First-principles data

| Compound | Space group | Functional | Calculated minimum vertical band gap in the presence of SOC [eV] |
|---|---|---|---|
| ZrPbTl2S4 | C2/c | r2SCAN+rVV10 | 1.73 |
| MgPb2TeO6 | Fm-3m | r2SCAN | 3.19 |
| Rh2TeO6 | P42/mnm | r2SCAN | 0.30 |
| Ge3TeSe2 | P3m1 | r2SCAN+rVV10 | 0.61 |